At the PBE level, Er1 Ni1 Sb1 (No. 216) (remark: doubtful) shows a density of states N(E) averaged over approximately E$_F$ ± 0.2 eV of 1.537 states/eV per atom and an electron spin polarization in an energy window around E$_F$ of -80.59 %. At the LAK level, Fe2 Ni1 Pt1 (No. 47) (under biaxial strain of -0.8% in the (010) plane) shows a density of states N(E) averaged over approximately E$_F$ ± 0.2 eV of 0.526 states/eV per atom, a Fermi velocity averaged over the Fermi surface of 5.096 10⁵ m/s, an electron spin polarization in an energy window around E$_F$ of -52.58 % and a maximum local spin moment of 3.081 Bohr magnetons.